Sn₂Ga₃Co₅ [P2₁/m], neutral missing Sn atom (VSn) (8-fold site), 40-atom cell by r2SCAN -> mean outward shift of the defect site's first shell of neighbours -0.184 Å, largest shift of a host atom 0.297 Å
NiCo₄Nb [F4̄3m], neutral antisite Nb on the Co sublattice (NbCo), 24-atom cell by r2SCAN -> mean outward shift of the defect site's first shell of neighbours 0.060 Å, largest shift of a host atom 0.115 Å
calcium squarate (CaC₄O₄) [I4₁/amd], neutral missing O atom (VO), 36-atom cell by HSE06 -> mean outward shift of the defect site's first shell of neighbours -0.580 Å, largest shift of a host atom 0.971 Å
Co₃RhSb₁₂ [R3̄], neutral antisite Rh on the Co sublattice (RhCo), 32-atom cell by r2SCAN -> mean outward shift of the defect site's first shell of neighbours 0.067 Å, largest shift of a host atom 0.075 Å
Pt₂NbMg [P4/mmm], neutral missing Nb atom (VNb), 32-atom cell by r2SCAN -> mean outward shift of the defect site's first shell of neighbours -0.044 Å, largest shift of a host atom 0.056 Å
Sn₄Cu₃AgCa₂ [P4̄m2], neutral missing Ca atom (VCa), 30-atom cell by r2SCAN -> mean outward shift of the defect site's first shell of neighbours -0.004 Å, largest shift of a host atom 0.132 Å
Ca3Au4Zn7 [P-1], neutral Au vacancy (5-fold site), 28-atom cell by r2SCAN -> mean outward shift of the defect site's first shell of neighbours -0.009 Å, largest shift of a host atom 0.196 Å
SnGe4Si9 [R3m], neutral Ge vacancy (next to 1 Si and 3 Sn), 42-atom cell by r2SCAN -> mean outward shift of the defect site's first shell of neighbours -0.350 Å, largest shift of a host atom 0.439 Å
SiO2 [P1], neutral Si vacancy (site 3 of 3), 48-atom cell by HSE06 -> mean outward shift of the defect site's first shell of neighbours -0.109 Å, largest shift of a host atom 1.195 Å
Ni₂Co₄Ru [I4mm], neutral missing Co atom (VCo) (next to 4 Co, 4 Ni and 4 Ru), 35-atom cell by r2SCAN -> mean outward shift of the defect site's first shell of neighbours -0.024 Å, largest shift of a host atom 0.049 Å
Al₅Ti [Cmmm], neutral missing Ti atom (VTi), 36-atom cell by r2SCAN -> mean outward shift of the defect site's first shell of neighbours -0.014 Å, largest shift of a host atom 0.077 Å
ZnZr₂Si [Amm2], neutral missing Zr atom (VZr) (next to 3 Si and 4 Zn), 28-atom cell by r2SCAN -> mean outward shift of the defect site's first shell of neighbours -0.112 Å, largest shift of a host atom 0.242 Å